{"formula": "CsTiAt3", "sg": "P63/mmc", "xc": "r²SCAN+rVV10", "electron DOS effective mass [m_e]": 3.2, "electron effective density of states (Nc) at 300 K [cm⁻³]": 1.4e+20, "separation between the lowest conduction band and the next one of the same spin [eV]": 0.00, "hole effective mass mh* [m_e]": 2.9, "effective hole mass for density of states calculations [m_e]": 3.9, "effective valence band density of states (300 K) [cm⁻³]": 1.9e+20}
{"formula": "LaBeTiN3", "sg": "P21/m", "xc": "r2SCAN", "magnitude of e²qQ/h at the Be site [MHz]": 0.215, "highest NQR transition frequency for Be [MHz]": 0.117, "Vzz(Ti) [×10²¹ V/m²]": -2.98, "electric field gradient asymmetry η at the titanium nucleus": 0.51, "magnitude of e²qQ/h at the Ti site [MHz]": 17.8, "highest NQR transition frequency for Ti [MHz]": 3.71}